Simulation summary

Cu2YMgSi2 (space group P-3m1, No. 164), fixed MgYPt2Si2 cell; SCAN; DOS within ~0.2 eV of EF 0.327 states/eV per atom
InAgPdCo (space group Pmmm, No. 47), applied [001]–[010] shear of +4.5%; vdW-DF-C09 (remark: doubtful: it relaxed to a cell whose proportions differ from the given one's by over 8%); DOS within ~0.2 eV of EF 0.954 states/eV per atom; mean Fermi speed 2.008 10⁵ m/s; spin polarization near the Fermi level -70.67 %; highest spin moment of any atom 1.147 Bohr magnetons; strain energy 5.252 meV atom⁻¹; shear stress 2.371 GPa
α-nitrogen (N); HSE06+D3 (remark: doubtful: two programs disagree under rev-vdW-DF2); atomic volume 21 Å³/atom
Sr2ZnO3 (space group Pnma); PBEsol; polycrystalline transverse sound velocity 3.056 km/s; Debye temperature ΘD from the average sound velocity 416.9 K
Zr3Sc (space group P4/mmm, No. 123), fixed YZr3 cell; AM05; DOS within ~0.2 eV of EF 1.549 states/eV per atom; mean Fermi speed 2.239 10⁵ m/s
InZnTlI2Br4 (space group C2, No. 5); PBEsol; formation energy per atom -0.9 eV/atom
Al7PAs4Sb2 (space group R3m, No. 160); PET-MAD-S 1.6 (machine-learned potential); atomic volume 24 Å³/atom
In5PAsSb3 (space group Imm2); r²SCAN; formation energy per atom -0.3 eV/atom
Sn3Co6NbZr2 (space group Immm, No. 71); r²SCAN; formation energy per atom -0.3 eV/atom
AuAg2MnS4 (space group I-42m, No. 121), biaxially strained by +1% in the (001) plane, cell otherwise fixed; SCAN+rVV10; DOS within ~0.2 eV of EF 0.504 states/eV per atom; spin polarization near the Fermi level 48.37 %; highest spin moment of any atom 3.235 Bohr magnetons
Sr2AsI (space group R-3m, No. 166), +3% strain along [1-100], no Poisson relaxation; PBEsol; strain energy 5.503 meV atom⁻¹; axial stress under uniaxial loading (tensile positive) 1.660 GPa
Mg4Te3O (space group P-43m); PBEsol; bulk modulus K 48 GPa
Tl2Li3Br5 (space group C2/m, No. 12), biaxially strained by +0.5% in the (001) plane; PBEsol; softest optical mode frequency at q = 0 (negative if unstable) 29.55 cm^-1; mean electronic dielectric constant ε∞ 4.143; directionally averaged long-wavelength refractive index 2.035
BSF (space group P21/m, No. 11); LDA (remark: without LO-TO splitting); highest Γ-point phonon frequency 1265 cm^-1
RhIr2Te3S6 (space group C2/m, No. 12); PET-OMAD-S (machine-learned potential) (remark: doubtful: the cell and its end members may not have kept one structure); formation energy referenced to the R-3m phases of RhTeS2 and IrTeS2 -2.327 meV atom⁻¹
GaInZrSc (space group P4mm, No. 99); TPSS; DOS within ~0.2 eV of EF 0.953 states/eV per atom
Li2RbO3 (space group Imm2, No. 44); DSH; theoretical energy gap 6.3 eV
TiBaLi2O4 (space group I-42m, No. 121), uniaxially strained by +0.75% along [001]; PBEsol; softest optical mode frequency at q = 0 (negative if unstable) 143.8 cm^-1; mean electronic dielectric constant ε∞ 3.782; directionally averaged long-wavelength refractive index 1.945; double refraction (ne − no) 0.034
ZnN6 (space group C2, No. 5), biaxially strained by -2.4% in the (001) plane; r²SCAN (remark: without LO-TO splitting); highest Γ-point phonon frequency 2238 cm^-1
Cd2MgSTe2 (space group Cm, No. 8); PBEsol; effective mass of electrons 0.11 m_e
In3ZnBa2 (space group Cm, No. 8); r²SCAN; electron-phonon coupling constant λ 0.440; mean free path of electrons at room temperature 5.459 nm
ZnAu2SiSe4 (space group I-4, No. 82); HSE06; theoretical energy gap 0.8 eV
MgPt3O6 (space group Cmmm, No. 65); r²SCAN; theoretical energy gap 0.5 eV
WGe5C6 (space group C222, No. 21), pressurized to 3 GPa; r²SCAN; atomic volume 12 Å³/atom